Compound	Symmetry	Case	Theory	Cell parameter a [Å]	Lattice parameter c [Å]	ρ [g/cc]	Average nearest-neighbor distance [Å]	Shortest N nearest-neighbour distance [Å]	Distance from nitrogen to the furthest atom in its first coordination sphere [Å]
Ti2CrCN2	P-3m1	-1.5% biaxial strain in the (11-20) plane	DFT-PBEsol	2.963	7.027	5.769	2.053	2.021	2.107